First-principles data

orthorhombic platinum(II) bromide [Pnnm, #58] by HSE06 hybrid DFT -> calculated least direct gap 2.58 eV
TlGaO2 [P212121] by HSE06 hybrid DFT -> calculated least direct gap 3.83 eV
rhombohedral BeSiO3 [R-3, #148] by HSE06 hybrid DFT -> calculated least direct gap 8.31 eV
CsKS3 [Pnma] by HSE06 hybrid DFT -> calculated least direct gap 2.35 eV